DFT results

[PBEsol] CuPS3 in P4_2/mnm, no. 136, Se_S center (2-fold site), on 1 of 24 sublattice sites: ΔE_sub = 0.30 eV
[r²SCAN] V3W5 in Im-3m, no. 229, Zr_W center (next to 8 W), on 1 of 20 sublattice sites: ΔE_sub = 1.65 eV
[PBEsol] CoSc4 in I4/m, no. 87, (101) face, 11.9 Å thick film: electron work function = 2.96 eV
[PBEsol] Sc2RuNi in P4/mmm, (110) surface, 6.7 Å film: electron work function = 4.10 eV
[HSEsol] AgPt2Zn2 in P4/mbm, no. 127: N(E) within ~0.2 eV of EF = 0.219 states/eV per atom
[PBEsol] AgAu7Sn8Sb8 in P1: mean separation ⟨d⟩ between silver and its 6 closest neighbors = 2.752 Å
[LDA] Mg3Rh4V in P4/mmm, no. 123, (110) face, 10.8 Å thick film: net magnetization = 0.00 Bohr magnetons per atom
[LDA] Cu2HgS2Se2Sn in Fmm2, no. 42 (remark: doubtful: it includes the strain energy of another functional's geometry): alloy formation enthalpy from the I-42m parent compounds Cu2HgSnSe4 and Cu2HgSnS4 = 5.163 meV per atom
[r²SCAN] Nb2RuTa2 in I4/mmm, no. 139, (101) face, 9.4 Å thick film: N(E) within ~0.2 eV of EF = 0.666 states/eV per atom
[HISS] PdTa8 in I4/mmm, no. 139, (100) face, 14.4 Å thick film: N(E) within ~0.2 eV of EF = 0.682 states/eV per atom
[r²SCAN] Ge5Si3 in P-4m2, Sb substituting for Ge (site 3 of 3), 1 in 20: lattice constant a = 3.970 Å, c = 11.16 Å, average distance from the impurity site to the 4 nearest atoms = 2.621 Å, lattice volume change on a per-atom basis = 1.282 %
[r²SCAN] Ir2MgY3 in P4/mmm, no. 123, (110) face, 9.8 Å thick film: avg. NN distance rNN = 2.895 Å, film thickness measured between the outermost atomic centers = 7.509 Å, min. internuclear distance = 2.720 Å
[r²SCAN] NiPtTa5Ti in Pmm2, no. 25: ρ = 15.18 g/cc, avg. NN distance rNN = 2.601 Å, lattice constant a = 5.102 Å, unit-cell parameter b = 5.116 Å, c = 5.056 Å, mean separation ⟨d⟩ between platinum and its 12 closest neighbors = 2.850 Å
[optPBE-vdW] Sr3V2O8 in R-3m, Ca substituting for Sr (6-fold site), 1 in 12 (remark: doubtful: it includes the strain energy of another functional's geometry): ΔE_sub = 0.37 eV
[MS1] Cs2MgPb in Cmcm, no. 63, V_Cs[0] center, 32-atom simulation cell, with respect to the elemental phases (remark: doubtful: it includes the strain energy of another functional's geometry): defect formation enthalpy ΔHf = 1.00 eV
[HSE06] Ba5Ge2Sn in Fmmm, no. 69, Rb_Ba center (14-fold site), on 1 of 20 sublattice sites: ΔE_sub = 0.94 eV
[PET-OMat-S (machine-learned potential)] AlIrRu3Ta3 in I4mm, no. 107: E_form = -0.50 eV/atom
[HSE06] CaClCs2I3 in Immm, no. 71, (100) face, 10.7 Å thick film: valence band maximum below the vacuum level = 6.05 eV
[PBEsol] MnSnSr in P4/nmm, no. 129, V_Sr[0] center, 24-atom simulation cell (remark: doubtful): total spin magnetic moment of the cell = 0.000 μB
[r²SCAN+D3(BJ)] Ga3AlNAs3 in Pmm2, Cd substituting for Ga (site 3 of 3), 1 in 12: ΔE_sub = 0.79 eV
[HSE06] CuInY4 in P2_1/m, no. 11, (010) face, 7.0 Å thick film: electron work function = 2.62 eV
[r²SCAN] C4Ta3Zr in I4/mmm, no. 139: N(E) within ~0.4 eV of EF = 0.284 states/eV per atom
[r²SCAN+SOC] AlSZr3 in Cmcm, no. 63, Pb_Zr center (15-fold site), on 1 of 18 sublattice sites: N(E) within ~0.4 eV of EF = 0.557 states/eV per atom
[MS-B86bl] Pd12V in Im-3, no. 204, Pt_Pd center, dopant: Pt, 8.33%: N(E) within ~0.4 eV of EF = 1.192 states/eV per atom
[r²SCAN+D3(BJ)+SOC] TiPo in P63/mmc, (11-20) surface, 9.3 Å film: calculated electronic band gap = 0.00 eV
[PBEsol+SOC] SrSiO3 in Pm-3m, Ir substituting for Si, 25% Ir (remark: doubtful): total spin magnetic moment of the cell = 0.373 μB, highest spin moment of any atom = 0.201 μB, maximum absolute local orbital moment = 0.339 μB
[PBEsol] FePt2Ni6 in C2/m, (100) surface, 7.7 Å film: surface energy σ = 2.61 J/m2
[HSE12s] BiHfSbZr in P-3m1, no. 164, (11-20) face, 4.1 Å thick film: electron work function = 4.47 eV
[TASK] Te4Zr5 in I4/m, no. 87, Au_Zr center (12-fold site), on 1 of 15 sublattice sites: N(E) within ~0.4 eV of EF = 0.496 states/eV per atom
[PBEsol+D3] chalcopyrite CuGaSe2 in I-42d, (110) surface, 7.9 Å film: calculated smallest valence-to-conduction band gap at the same k-point = 1.279 eV [lab value: bulk CuGaSe2 (chalcopyrite, I-42d): band gap = 1.63 eV (298 K, one of two listed values)]
[HSEsol] Zr4CuGa in P4/mcc, (101) surface, 8.1 Å film: calculated electronic band gap = 0.00 eV
[SOGGA11] Zn2SnGeAs4 in I-4: E_form = -0.10 eV/atom